OH-terminated amorphous HfO$_2$ (6.7 OH nm⁻²), surface Hf atom (bonded to 5 O, and to O of the adsorbate; 2.4 Å below the adsorbate-free surface's top heavy atom) beside intact adsorbed CF3COOH, θ = 0.84 nm⁻²; PBEsol ΔSCF on r2SCAN+rVV10 geometries (remark: its lab check passed, but had no case like this; one small patch, and a learned potential made the glass; its calibration, in a metal, may not carry over; at best metastable, as a reacted form is lower; a bond of the surface opens; less sure for a transition metal in a compound); Hf 4f7/2 XPS binding energy referred to the vacuum level of the surface before adsorption and calibrated to a single measured peak: 20.46 eV
F_O in amorphous In-Ga-Zn-O (In:Ga:Zn = 3:1:1), at an O site with original bond lengths of 1.85 and 1.95 Å (Ga–O) and 2.16 Å (In–O); DD-PBE0 (remark: a learned potential made the glass; not checked against measurements; one site in one model); trap depth E$_c$ − E$_t$ (1-/1+): -1.23 eV
an adlayer of atomic O on Si-terminated C54-TiSi2(111), 1.36 nm² cell; rev-vdW-DF2 (remark: not checked against measurements; the surface itself rearranges; at best metastable in rev-vdW-DF2; may be far too high, as forms that rebuild the surface were set aside); adlayer formation energy per adsorbate at 18.4/nm², with gas-phase O$_2$ as the reference state: -3.60 eV
an extra Na atom in amorphous Nb2O5, Fermi level at mid-gap; DD-PBE0 on r2SCAN geometries (remark: not checked against measurements; a learned potential made the glass); energetically favoured charge state: 1 e
cobalt at the Σ5 [001](210) symmetrical tilt grain boundary in fcc iridium, solute in place of Ir, solute density per area 6.05 nm⁻²; DFT-PBEsol; μ(Co solute): 1.28 Bohr magnetons
rutile GeO2 (space group P42/mnm), Ru on Ge's site, in its lowest form at each charge; DFT-HSE06 (remark: not checked against measurements); relaxation volume at charge -1, Fermi level at the top of the valence band: 5.8 Å^3; Ω$_{rel}$ for q = -1 with E$_F$ at the conduction-band minimum: -2.6 Å^3
OH-terminated amorphous Al$_2$O$_3$ (7.2 OH nm⁻²), Cl atom (bonded to Si; accepting an H bond from O) of intact adsorbed SiHCl3, θ = 0.90 nm⁻²; r2SCAN ΔSCF on r2SCAN+rVV10 geometries (remark: its lab check passed, but had no case like this; one small patch, and a learned potential made the glass; the surface is metastable, as it has a lower form; at best metastable, as a reacted form is lower; a bond of the surface opens); Cl 2p3/2 XPS binding energy referred to the vacuum level of the surface before adsorption and calibrated to a single measured peak: 203.65 eV
yttrium monosilicide (space group Cmcm), Y$_\text{Si}$ center; RPBE + dilute-defect thermodynamics (remark: not checked against measurements); effective defect formation energy in the stoichiometric compound at low temperature: 4.50 eV
a shorted capacitor of wurtzite Al0.86Sc0.14N (0001) between Mo(111) electrodes, 8 cation planes thick, ordered alloy with zigzag chains of the rarer cation, bcc Mo strained to fit the film, abrupt single-domain model; PBEsol with a finer k-mesh on r2SCAN+rVV10 geometries (remark: the same calculation in HSE06 missed its lab check; the electrode is strained by up to 5.8%); electron barrier height for polarization directed away from the interface: 1.44 eV; electron Schottky barrier height with polarization pointing toward the interface: 1.20 eV; hole Schottky barrier height with polarization pointing away from the interface: 1.93 eV; Φ$_p$ (P pointing toward the interface): 2.18 eV
bare W(110), reaction MoO2Cl2 → MoO2Cl* + Cl* at a full inhibitor layer of bis(dimethylamino)dimethylsilane (bound by SiMe2(NMe2)2 → SiC4H12N* + C2H6N*; 1.3 per nm²), 1.48 nm² cell; r2SCAN+rVV10 (remark: not checked against measurements; other bonds change too); ΔE$_r$ for forming the adsorbed products from the non-interacting reactants: -4.53 eV
amorphous carbon-doped silicon oxide (SiCOH) with a methyl/Si molar ratio of one third (represented by Si$_{30}$C$_{10}$O$_{55}$H$_{30}$), reaction Si-CH3 + H2O → Si-OH + CH4 of one molecule with one Si-CH3 bond, scissile bond of 1.83 Å chosen to give a low-energy product, attacked Si center bearing 3 O and 1 C, departing C bearing 3 H and 1 Si, angled 109°, 112° and 113° from that bond; rev-vdW-DF2 on r2SCAN+rVV10 geometries (remark: not checked against measurements; the glass is a bond-switching model); reactant complex energy with respect to the isolated molecule and the empty glass: -0.03 eV
metal-ferroelectric-metal stack of (001)-oriented P4mm KNbO$_3$ and Pt(001) electrodes at zero bias, 17 cation planes thick, ending in KO, fcc Pt strained to fit the film, abrupt single-domain model; r2SCAN+rVV10 (remark: not checked against measurements); out-of-plane polarisation at the film centre normalised to the bulk value: 73 %
amorphous SiO$_2$ surface with 1.4 free OH/nm², etch step (*O)SiF3 + HF(g) → *OH + SiF4(g) (HF breaking the last Si-O back bond, with a neighbouring group of the surface as the proton's relay; once the site has reacted with 2 HF), Si site with initial Si-F bond lengths of 1.56, 1.57 and 1.58 Å and Si-O of 1.59 Å, cleavage of the 1.59 Å bond, 1.45 nm² surface cell; r2SCAN+rVV10 (remark: one patch of a glass that a learned potential made; one site of one small amorphous model; the surface is metastable, as it has a lower form); slab HOMO energy vs. vacuum before the reaction step: -8.31 eV; slab conduction band minimum (CBM) including surface states, relative to vacuum, before reaction: -2.38 eV; highest occupied energy level of the slab relative to vacuum after the reaction step and removal of any gaseous product: -7.64 eV; lowest unoccupied energy level of the slab relative to vacuum after the reaction step and removal of any gaseous product: -1.72 eV
h-boron nitride, Ir$_\text{B}$ center; r2SCAN+rVV10 with HSE06 band edges (remark: spin-orbit coupling matters here, and is left out; a lower state may be missing; less sure for a partly filled d or f shell; the host's gap may be too narrow); trap level E$_t$ − E$_v$ (2-/1-): 4.49 eV; trap depth E$_c$ − E$_t$ (2-/1-): 1.02 eV
calcium and titanium co-doped zinc blende AlN, 16.7 at.% Ca and 16.7 at.% Ti on the cation sublattice, fully relaxed, single Al$_{32}$Ca$_8$Ti$_8$N$_{48}$ SQS; DFT (LDA) (remark: not checked against measurements); energy relative to the wurtzite phase: 75.0 meV per formula unit
H/Ge(100)-(2×1) at 1 ML coverage (one H on each dimerized Ge), band of the Mo-Cl stretch of Cl bonded to Mo (mixed with the skeletal bend at Mo bonded to Cl, Ge and two O; one mode per cell) at the reacting site after the step Ge-H* + MoO2Cl2 → Ge-MoO2Cl* + HCl, 1.3 nm² surface cell; DFT-PBEsol (remark: the product may have lower forms); mean internuclear distance r of the bonds taking part in the stretch: 2.256 Å
amorphous Ga-Zn oxide (Ga:Zn = 1:1), Zn atom (bonded to 4 O at 1.93 to 1.98 Å), defect-free, quenched sample 2; DFT-r2SCAN (remark: such values missed their lab check; a learned potential made the glass); ⁶⁷Zn NQCC (C_Q): -6.9 MHz; quadrupolar asymmetry parameter η$_Q$: 0.79
β-trisilicon tetranitride (space group P6$_3$/m), O$_\text{i}$ center, neutral charge state; DFT-r2SCAN; nearest-neighbor O–N distance: 1.52 Å; spring constant for stretching between oxygen and the closest nitrogen atom: 18.4 eV/Å²; nearest-neighbor O–Si distance: 1.80 Å; spring constant for stretching between oxygen and the closest silicon atom: 8.1 eV/Å²
gas-phase reaction SiHCl3 + NH3 → SiCl3(NH2) + H2; transition-state theory on CCSD(T)//PBE0-D3(BJ) (remark: not checked against measurements; the barrier from the reactants' complex may be much higher); log10 of the rate per molecule in s⁻¹ at a co-reactant partial pressure of 100 Pa and 200 °C: -15.6; log10 of the rate per molecule in s⁻¹ at a co-reactant partial pressure of 100 Pa and 300 °C: -12.4; log10 of the rate per molecule in s⁻¹ at a co-reactant partial pressure of 100 Pa and 400 °C: -10.2
cobalt monosilicide (space group P2$_1$3), free-standing (100) slab, 0.22 nm thick,, 4 atomic layers, both surfaces Co/Si-terminated and cut 0.87 Å above the next Co/Si plane, T = 300 K, transport along the lower-conductivity in-plane <100> direction; DFT-r2SCAN (remark: not checked against measurements; the relaxation wasn't fully converged; magnetic here, unlike the bulk, perhaps spuriously; functionals differ widely on its moments); width-normalized ballistic conductance: 3.95 G₀/nm; area-normalized ballistic conductance: 1.40 ×10¹⁵ S/m²; ballistic conductance per unit area relative to bulk: 21.3; ratio of electrical conductivity to that of the bulk for a common constant relaxation time: 80.3; ratio of majority-spin to total ballistic conductance: 52 %
the gas-phase dissociation TiF4(CO)⁻ → TiF3(CO) + F⁻; ωB97M-V//ωB97X-D3(BJ) (remark: not checked against measurements); ΔE$_{diss}$(0 K): 3.77 eV
Zn/Zr co-substituted wurtzite GaN with cation-site fractions of 25% Zn and 25% Zr, σ = 0, Ga$_{24}$Zn$_{12}$Zr$_{12}$N$_{48}$ SQS (one configuration), homogeneous P reversal, wurtzite → h-BN-like → inverted wurtzite; HSE06 on r2SCAN+rVV10 geometries (remark: not checked against measurements); switching barrier E$_b$: 191.2 meV per formula unit
reduced-density amorphous InGaZnO$_4$ (ρ = 5.24 g cm⁻³), In atom (neighbours O at 2.16, 2.21, 2.30, 2.30 and 2.46 Å; nearest metal Zn at 3.11 Å; 2.21 Å from the defect) with the most spin in its sphere at an O vacancy (charge +1; the missing O was bonded to 1 In and 2 Zn; nearest metals Zn at 2.1 Å, Zn at 2.2 Å, In at 2.2 Å, Zn at 3.5 Å and In at 5.0 Å); LAK on r2SCAN geometries (remark: not checked against measurements; a learned potential made the glass; the isotropic part lacks core polarization; this form is never the stable one in HSE06); ¹¹⁵In isotropic hyperfine coupling constant: 3733 MHz; ¹¹⁵In HFCC (smallest-magnitude principal component): 3666 MHz; ¹¹⁵In A-tensor principal value (middle by absolute value): 3673 MHz; largest-magnitude principal value of the ¹¹⁵In hyperfine tensor: 3861 MHz
amorphous In-Zn-O with In:Zn = 1:2, In atom (neighbours O at 2.09, 2.12, 2.13, 2.15 and 2.18 Å; nearest metal Zn at 3.03 Å; 6.41 Å from the defect) at an O vacancy holding one H (charge 0; as H on metal; the missing O was bonded to 1 In and 2 Zn; nearest metals Zn at 1.8 Å, Zn at 2.0 Å, In at 2.1 Å, In at 3.2 Å and Zn at 3.3 Å); DFT-r2SCAN (remark: not checked against measurements; a learned potential made the glass; it may ionize in a larger cell; this method's Ga and In couplings were 30 to 70% too small in two measured radicals; the isotropic part lacks core polarization; this form is never the stable one in HSE06); ¹¹⁵In isotropic hyperfine coupling constant: 149 MHz; ¹¹⁵In HFCC (smallest-magnitude principal component): 147 MHz; ¹¹⁵In A-tensor principal value (middle by absolute value): 147 MHz; largest-magnitude principal value of the ¹¹⁵In hyperfine tensor: 153 MHz